Calculated properties

Mg$_2$Ca$_2$As$_3$ (C2/m, No. 12) | r²SCAN shifted to the HSE06 gap | calculated excess of the optical onset over the energy gap: 0.58 eV | direct-transition absorption onset at α = 10 × 10⁴ cm⁻¹: 2.33 eV | optical absorption coefficient for vertical transitions at a wavelength of 589 nm: 6.3 per μm | ideal solar cell efficiency η (thickness L = 0.5 μm, direct absorption): 19.3 %
In$_3$La$_2$Si$_2$ (C2/m, No. 12) | r2SCAN | hyperbolic window width: 0.00 eV | mean imaginary part of the interband dielectric function from 800 to 2500 nm: 45
Fe$_3$ScSi$_2$ (P6/mmm, No. 191) | r2SCAN | ε$_2$ at 0.5 eV excluding the intraband (Drude) term: 46 | ε$_2$ at 0.75 eV excluding the intraband (Drude) term: 53 | ε$_2$ at 1 eV excluding the intraband (Drude) term: 56 | ε$_2$ at 1.25 eV excluding the intraband (Drude) term: 38 | ε$_2$ at 1.5 eV excluding the intraband (Drude) term: 32 | ε$_2$ at 2 eV excluding the intraband (Drude) term: 21
BiPd$_2$LaAs (P4/nmm, No. 129) | r2SCAN | N_4p(E$_F$) of As in states/(eV·As atom): 0.22
Ca2Zn2Sn (Immm), 119Sn Mössbauer spectrum | r2SCAN | δ$_{IS}$ (Sn, rel. to CaSnO$_3$ or SnO$_2$): 1.74 mm/s | quadrupolar splitting for Sn: 0.22 mm/s | V$_{zz}$(Sn): -2.59 ×10²¹ V/m² | EFG asymmetry parameter η at the Sn site: 0.11
Au$_5$Mg (P$\bar{6}$2m, No. 189) | r2SCAN | reflectance at 450 nm: 53 % | reflectance at 550 nm: 80 % | reflectance at 633 nm: 85 % | reflectance at 650 nm: 85 %
C$_2$H$_4$N$_{12}$ (P2$_1$/c, No. 14) | r²SCAN+rVV10 | nearest-neighbour H–N distance: 1.02 Å | shortest N–N distance: 1.26 Å | nearest-neighbour C–N distance: 1.33 Å
ZnAuPd (I4mm, No. 107) | r2SCAN | ⟨V$_{Bader}$⟩(Pd): 16.2 Å^3 | ⟨V$_{Bader}$⟩(Au): 18.6 Å^3 | ⟨V$_{Bader}$⟩(Zn): 10.8 Å^3
C$_{12}$H$_{10}$Br$_2$ (C2/c, No. 15) | r²SCAN+rVV10 | incompressibility: 13 GPa
Ga$_4$PdIr$_3$Y$_2$ (P$\bar{4}$m2, No. 115) | r2SCAN | V$_{zz}$(Y): 3.77 ×10²¹ V/m² | EFG asymmetry parameter η at the Y site: 0.42 | V$_{zz}$(Pd): 9.37 ×10²¹ V/m² | EFG asymmetry parameter η at the Pd site: 0.00 | unsigned quadrupole coupling constant (QCC) of Pd: 150 MHz | highest-frequency Pd NQR line: 44.9 MHz
samarium cobaltite (SmCoO$_3$) (Pnma, No. 62) | r²SCAN+U shifted to the HSE06 gap | refractive index n$_a$ at 589 nm: 2.54 | refractive index n$_b$ at 589 nm: 2.51 | n (E ∥ c, λ = 589 nm): 2.54
C5H6N2O4 (C2/c) | r²SCAN+rVV10 shifted to the HSE06 gap | refractive index n$_b$ at 589 nm: 1.66 | principal refractive index at 589 nm (axis inclined 49° to c): 1.71 | n(589 nm) at 33° from the a axis: 1.84
HgRb$_2$B$_9$Se$_9$ (P$\bar{1}$, No. 2) | r2SCAN | Se 4p-band center vs. VBM (occupied states): -2.32 eV
Ni$_2$TlRb$_2$F$_7$ (I4/mmm, No. 139) | r²SCAN+U shifted to the HSE06 gap | static index of refraction (electronic only): 1.63 | electronic part of the relative permittivity (ε$_{el}$): 2.66 | refractive index at a wavelength of 589 nm: 1.65 | birefringence in the long-wavelength limit: 0.006 | birefringence at 589 nm: 0.008 | Abbe no.: 48
SnIn$_2$Au$_3$ (P2$_1$/m, No. 11), 119Sn Mössbauer spectrum | r2SCAN | δ$_{IS}$ (Sn, rel. to CaSnO$_3$ or SnO$_2$): 2.40 mm/s | quadrupolar splitting for Sn: -0.31 mm/s | V$_{zz}$(Sn): 3.71 ×10²¹ V/m² | EFG asymmetry parameter η at the Sn site: 0.32
Cu$_2$Si (Cmmm, No. 65) | r2SCAN | V$_{zz}$(Si): 0.18 ×10²¹ V/m² | EFG asymmetry parameter η at the Si site: 0.94